First-principles data

compound	case	theory	remark	result
H-covered Ge(001)-2×1	neutral As atom on Ge's site, cell cross-section 1.28 nm² parallel to the surface	r²SCAN+rVV10	this method missed its lab check	ΔE_seg (L9 → L6), <0 favourable 0.00 eV; segregation energy from the ninth atomic layer to the top atomic layer, with that site's H gone to the gas as ½ H2 (negative if favourable) -1.01 eV
Cl-covered Si(001)-2×1	neutral C atom on Si's site, cell cross-section 2.36 nm² parallel to the surface	HSE06-D3(BJ)//r²SCAN+rVV10	r2SCAN+rVV10 missed its lab check	ΔE_seg (L9 → L6), <0 favourable -0.03 eV
H-terminated Si(001)-(2×1) under +1.5% biaxial strain	neutral As atom on Si's site, cell cross-section 2.44 nm² parallel to the surface	rev-vdW-DF2//r²SCAN+rVV10	r2SCAN+rVV10 missed its lab check	ΔE_seg (L9 → L6), <0 favourable 0.00 eV; segregation energy from the ninth atomic layer to the top atomic layer, with that site's H gone to the gas as ½ H2 (negative if favourable) -0.86 eV
H-covered Si(001)-2×1	neutral Ge atom on Si's site, cell cross-section 2.36 nm² parallel to the surface	r²SCAN+rVV10	this method missed its lab check	ΔE_seg (L9 → L6), <0 favourable 0.00 eV